Simulation summary

## α-cristobalite SiO2(101) with 4.9 single silanols per nm², etch step (*O)2(*S)SiF + HF(g) + HF(g) → (*O)(*S)SiF2 + *OH + HF(g) (HF breaking the Si-O back bond, with a second HF as the proton's relay; S in place of one of the site's O neighbours), 1.63 nm² cell
r2SCAN+rVV10 results
remark: not checked against measurements; a better way to the gas may need less
desorption energy of the product molecule: 0.65 eV

## bare Cu(111) surface, RuO4 adsorbed on a full inhibitor layer of (dimethylamino)dimethyl(octyl)silane (bound by SiMe2(nOct)(NMe2) → SiC12H28N* + ½ H2; 1.3 per nm²), less one molecule per cell,, supercell area 1.48 nm², p_gas = 10 Pa
transition-state theory on rev-vdW-DF2//r2SCAN+rVV10 results
remark: not checked against measurements; with estimated vibrations
log₁₀ of the equilibrium fractional surface coverage of the undissociated molecule at 250 °C, reactions excluded: 0.0

## amorphous oxide of In and Zn in the atomic ratio 1:5, O atom (bonded to 4 Zn; 2.89 Å from the defect) at an O vacancy (charge +2; the missing O was bonded to 2 In and 2 Zn; nearest metals In at 1.8 Å, Zn at 2.2 Å, Zn at 2.5 Å, In at 2.9 Å and Zn at 3.2 Å)
HSE06 on r2SCAN geometries results
remark: such values missed their lab check; a learned potential made the glass
¹⁷O NMR quadrupolar coupling parameter C_Q: -2.13 MHz

## gas-phase ion-pair formation e⁻ + Zn(NEtMe) → Zn⁺ + NEtMe⁻ + e⁻
PBE0-D3(BJ)//ωB97X-D3(BJ) results
remark: not checked against measurements
reaction threshold energy from thermochemistry at 0 K: 9.18 eV

## monoclinic HfO2, F at an interstitial site complexed with H at an interstitial site, total magnetic moment 1 μB for q = -1 and 0 μB for q = -2, metastable configuration at q = -2
DD-r2SCAN results
remark: one charge is never the lowest (negative U); the pair isn't bound at some charges; such values missed their lab check
vertical optical ionization energy, electron to the conduction band, initial charge state -2: 1.03 eV

## e + HfOBr2 → Br + HfOBr+ + 2e (dissociative ionization, gas phase)
ωB97M-V//ωB97X-D3(BJ) results
remark: not checked against measurements
reaction threshold energy from thermochemistry at 0 K: 11.89 eV

## wurtzite AlN (space group P63mc), H on N's site, neutral, H relaxed off the site, like an interstitial beside a vacancy
GGA-PBEsol results
hydrogen–aluminum separation (2 closest Al atoms neighbouring H or its initial position): 1.66 Å
k_stretch(H–Al) for the 2 nearest Al neighbouring H or its starting site: 6.1 eV/Å²
3rd shortest H–Al distance, counting neighbors of H and of its unrelaxed position: 2.08 Å
H–Al bond-stretching force constant (3rd closest Al atom among the neighbours of H and of its original site): -0.9 eV/Å²
hydrogen–nitrogen separation (2 closest N atoms neighbouring H or its initial position): 2.30 Å
k_stretch(H–N) for the 2 nearest N neighbouring H or its starting site: 3.1 eV/Å²

## *C2H2 → *CHC + *H on the Al/Rh-terminated RhAl(110) facet
optB88-vdW//rev-vdW-DF2 results
remark: not checked against measurements
reaction energy with each species adsorbed separately: 0.48 eV

## nitrided 4H-SiC/SiO2 stack with (0001) and (000-1) interfaces, C atom (bonded to 1 H at 1.10 Å and 3 Si at 1.92 to 1.96 Å; bonded to the added H; 3.9 Å into the 4H-SiC from the interface at the Si face (0001) of 4H-SiC) at interstitial H (charge +1; 4.5 Å into the 4H-SiC from the interface at the Si face (0001) of 4H-SiC) in a stack
HSE06 hybrid DFT results
remark: one small model of the interface
ground-state intrinsic atomic orbital charge q_IAO of C: -0.98 e

## atomic N adlayer on Si-terminated NbSi2(10-12), surface cell area 1.53 nm²
r2SCAN+rVV10//rev-vdW-DF2 results
remark: not checked against measurements; the surface itself rearranges; at best metastable in rev-vdW-DF2
integral formation energy per adsorbate at 12.4 nm⁻², referred to gaseous N2: -0.94 eV

## titanium-doped Hf0.5Zr0.5O2 in the polar Pca2_1 phase, Ti on 6.25% of cation sites, (001) layer biaxially strained by +3%, one Hf15Zr15Ti2O64 quasirandom cell, no configurational averaging
GGA-PBEsol results
remark: not checked against measurements
a lattice parameter: 5.391 Å
b lattice parameter: 5.164 Å
c-axis lattice constant: 4.970 Å

## hexagonal Ru (space group P63/mmc), Mg_Ru at the (0001) I2 stacking fault
r2SCAN meta-GGA results
QTAIM charge of Mg in the site adjacent to the fault plane: 1.59 e
nearest-neighbor distance of Mg on the site nearest the fault plane: 2.73 Å
magnesium Bader net charge away from the fault (bulk-like site): 1.60 e
Mg nearest-neighbour distance far from the fault plane: 2.69 Å
defect relaxation volume away from the fault, in the bulk-like region: 2.4 Å^3